Q: What does DFT (r2SCAN) give for V$_2$TlCsO$_6$ (space group C2/c)?
A: The electric field gradient V$_{zz}$ at V is -4.05 ×10²¹ V/m², the EFG asymmetry parameter η at the V site is 0.69, the magnitude of e²qQ/h at the V site is 5.09 MHz and the highest zero-field quadrupole resonance frequency of the V nuclei is 1.04 MHz.

Task: estimate the DFT (r2SCAN) result for CaPdPt (space group Imma).
Answer: electric field gradient V$_{zz}$ at Ca 0.21 ×10²¹ V/m², EFG asymmetry parameter η at the Ca site 0.84, magnitude of e²qQ/h at the Ca site 0.202 MHz, highest zero-field quadrupole resonance frequency of the Ca nuclei 0.040 MHz, electric field gradient V$_{zz}$ at Pd -11.3 ×10²¹ V/m² and EFG asymmetry parameter η at the Pd site 0.14